DFT results

* Cs2NaVCl6 in Fm-3m, Te substituting for Cl, 16.7% Te: HSE06 total spin moment per cell 1 μ_B, highest spin magnetic moment among all atomic sites 1.934 μ_B
* ordered In0.5Ga1.5NAs in P3m1, neutral indium monovacancy (VIn), 32-atom cell: r2SCAN+D4 (remark: doubtful: the moment doesn't fit the electron count, so bands are partly filled on this k-mesh) total spin moment per cell 0.667 μ_B, highest spin magnetic moment among all atomic sites 0.114 μ_B
* GaCuPdO4 in Imma, neutral palladium monovacancy (VPd), 28-atom cell: LDA total spin moment per cell 3.979 μ_B, highest spin magnetic moment among all atomic sites 0.491 μ_B
* AcNa2KI6 in R3, neutral iodine interstitial (I_i), 30-atom cell: r²SCAN total spin moment per cell 1 μ_B, highest spin magnetic moment among all atomic sites 0.409 μ_B